DFT results

Sb on Si's site near the interface of SiO2 on Si0.75Ge0.25(001) strained to Si, interface 1, depth 1.7 Å into a-SiO2, 4 oxygen neighbors
functional: DFT (r2SCAN)
remark: one site in one model; includes a wider rearrangement of the stack; the same calculation in HSE06 missed its lab check
0/-1 CTL relative to the Si0.75Ge0.25 VBM: 0.41 eV

W on Si's site near the interface of pseudomorphic Si0.75Ge0.25 on Si(001), depth 2.1 Å in Si0.75Ge0.25 from interface 1, 4 Si nearest neighbours
functional: hybrid DFT (HSE06)
remark: one site in one model
0/-1 CTL relative to the Si0.75Ge0.25 VBM: 0.80 eV
distance below the Si0.75Ge0.25 CBM of the Fermi level at which charge states 0 and -1 have equal formation energy: 0.11 eV
0/-1 trap level above the silicon valence band edge: 1.06 eV
E_c − E(0/-1), Si: 0.06 eV